Calculated properties

When monoclinic ScZr<sub>2</sub>C<sub>3</sub> (space group C2/m) is calculated with r2SCAN, the G is 136 GPa and the tensile modulus is 335 GPa.
When the (001) surface of Ti2InN (space group P4/nmm) is calculated with r2SCAN, the work function Φ is 4.1 eV.
When PoTe (space group Fm-3m) is calculated with r2SCAN+rVV10, from the Fermi surface, the directionally averaged Drude plasma energy is 11.28 eV.
We ran r2SCAN on SrMn4Be10As10 (space group C2/m) and found that its mean atomic volume is 16 Å³ per atom.